| Formula | Case | Theory | Remark | Thermochemical threshold energy at 0 K [eV] |
|---|---|---|---|---|
| electron-induced heterolytic cleavage of gas-phase CN into the N cation and the C anion | parent molecule: cyano radical | B2GP-PLYP-D3(BJ)//ωB97X-D3(BJ) | not checked against measurements | 20.78 |
| reaction SiF₃I(g) + e⁻ → SiF₂I⁺(g) + F(g) + 2e⁻ | - | ωB97M-V//ωB97X-D3(BJ) | not checked against measurements | 14.79 |
| electron-impact fragmentation of SiHFI gas into the cation SiHF⁺ and the atomic anion I⁻ | - | r²SCAN-D4//ωB97X-D3(BJ) | not checked against measurements | 8.48 |
| the gas-phase dissociative electron attachment e⁻ + CdF2 → CdF⁻ + F | - | B2GP-PLYP-D3(BJ)//ωB97X-D3(BJ) | not checked against measurements | 2.21 |
| the gas-phase ion-pair formation e⁻ + LaOCl → LaCl⁺ + O⁻ + e⁻ | - | PBE0-D3(BJ)//ωB97X-D3(BJ) | not checked against measurements | 11.77 |
| the gas-phase dissociative ionization e⁻ + YCl2(OEt) → YCl2⁺ + OEt + 2 e⁻ | - | ωB97M-V//ωB97X-D3(BJ) | not checked against measurements; a structure keeps a stray imaginary mode | 11.60 |
| dissociative ionization of gaseous TaCl₄(OSiH₃) to TaCl₄⁺ + SiH₃O + 2e⁻ by electron impact | - | PBE0-D3(BJ)//ωB97X-D3(BJ) | not checked against measurements | 11.74 |
| ionizing electron–C(OH) collision yielding OH⁺ + C + 2e in the gas phase | - | B2GP-PLYP-D3(BJ)//ωB97X-D3(BJ) | not checked against measurements | 18.37 |
| gas-phase dissociative ionization e⁻ + ZnMe2(NCMe) → ZnMe2 + MeCN⁺ + 2 e⁻ | NCMe: acetonitrile | PBE0-D3(BJ)//ωB97X-D3(BJ) | not checked against measurements | 11.94 |
| the gas-phase dissociative electron attachment e⁻ + C2HF3 → C2F3 + H⁻ | parent molecule: trifluoroethylene | PBE0-D3(BJ)//ωB97X-D3(BJ) | not checked against measurements | 4.27 |
| gas-phase dissociative ionization e⁻ + Pd(allyl)F → Pd(allyl)⁺ + F + 2 e⁻ | - | r²SCAN-D4//ωB97X-D3(BJ) | not checked against measurements | 11.04 |
| F⁻ production by DEA to gas-phase TiF₄(CO) with TiF₃(CO) as the neutral fragment | - | B2GP-PLYP-D3(BJ)//ωB97X-D3(BJ) | not checked against measurements | 2.21 |
| process NbFCl₄(g) + e⁻ → NbFCl₃(g) + Cl⁺(g) + 2e⁻ | - | ωB97M-V//ωB97X-D3(BJ) | not checked against measurements | 15.91 |
| the gas-phase dissociative ionization e⁻ + TaFCl2 → TaCl2 + F⁺ + 2 e⁻ | - | PBE0-D3(BJ)//ωB97X-D3(BJ) | not checked against measurements; a ground state's spin is unsure | 23.67 |
| reaction SiH₂(CF₃)(g) + e⁻ → SiH(CF₃)⁺(g) + H(g) + 2e⁻ | - | ωB97M-V//ωB97X-D3(BJ) | not checked against measurements | 12.23 |
| O⁻ production by DEA to gas-phase WO₃ with WO₂ as the neutral fragment | - | CCSD(T)//ωB97X-D3(BJ) | not checked against measurements | 4.72 |
| gas-phase dissociative ionization e⁻ + SnMe2(CF3) → SnMe(CF3) + CH3⁺ + 2 e⁻ | - | PBE0-D3(BJ)//ωB97X-D3(BJ) | not checked against measurements | 11.63 |
| gas-phase dissociative ionization e⁻ + BH(OEt) → B(OEt)⁺ + H + 2 e⁻ | - | PBE0-D3(BJ)//ωB97X-D3(BJ) | not checked against measurements | 11.10 |
| gas-phase dissociative electron attachment e⁻ + PCl2(OtBu) → PCl2⁻ + OtBu | - | PBE0-D3(BJ)//ωB97X-D3(BJ) | not checked against measurements | 2.01 |
| gas-phase DEA pathway of Bi(OH)₂ with Bi(OH)⁻ as the ionic fragment and OH as the neutral fragment | - | CCSD(T)//ωB97X-D3(BJ) | not checked against measurements | 1.58 |
| process CoBr(CO)₂(g) + e⁻ → Co(CO)₂(g) + Br⁺(g) + 2e⁻ | - | CCSD(T)//ωB97X-D3(BJ) | not checked against measurements | 14.80 |
| dissociative electron attachment to gas-phase MoF₂Cl₂ yielding MoF₂Cl⁻ + Cl | - | PBE0-D3(BJ)//ωB97X-D3(BJ) | not checked against measurements | 1.70 |
| gas-phase dissociative electron attachment e⁻ + GeMeF → GeMe⁻ + F | - | PBE0-D3(BJ)//ωB97X-D3(BJ) | not checked against measurements | 4.46 |
| dissociative ionization of gaseous ZrF(OH)₂ to ZrF(OH)⁺ + OH + 2e⁻ by electron impact | - | PBE0-D3(BJ)//ωB97X-D3(BJ) | not checked against measurements | 12.24 |
| gas-phase ion-pair formation e⁻ + SnMe → Sn⁺ + CH3⁻ + e⁻ | - | ωB97M-V//ωB97X-D3(BJ) | not checked against measurements | 9.25 |
| the gas-phase dissociative ionization e⁻ + InMe2(OPh) → InMe(OPh)⁺ + CH3 + 2 e⁻ | - | PBE0-D3(BJ)//ωB97X-D3(BJ) | not checked against measurements | 9.24 |
| gas-phase dissociative electron attachment e⁻ + AsH2(NHMe) → AsH(NHMe) + H⁻ | - | ωB97M-V//ωB97X-D3(BJ) | not checked against measurements | 2.11 |
| gas-phase dissociative ionization e⁻ + NHiPr → iPr⁺ + NH + 2 e⁻ | parent molecule: isopropylaminyl radical | r²SCAN-D4//ωB97X-D3(BJ) | not checked against measurements | 10.58 |
| gas-phase ion-pair formation e⁻ + InMe(NHMe) → InMe⁻ + NHMe⁺ (rearranged) + e⁻ | - | r²SCAN-D4//ωB97X-D3(BJ) | not checked against measurements | 7.21 |
| dissociative electron ionisation of isolated FeCl₂(CO)₄ (products: FeCl₂(CO)₃, CO⁺, 2 e⁻) | - | PBE0-D3(BJ)//ωB97X-D3(BJ) | not checked against measurements; a ground state's spin is unsure | 14.70 |
| electron attachment to an isolated Ta(SH)₅ molecule with dissociation into neutral Ta(SH)₄ and the SH⁻ anion | - | ωB97M-V//ωB97X-D3(BJ) | not checked against measurements | 0.16 |
| gas-phase ion-pair formation e⁻ + Nb(NtBu)H → NbH⁻ + NtBu⁺ (rearranged) + e⁻ | - | PBE0-D3(BJ)//ωB97X-D3(BJ) | not checked against measurements; a ground state's spin is unsure | 10.62 |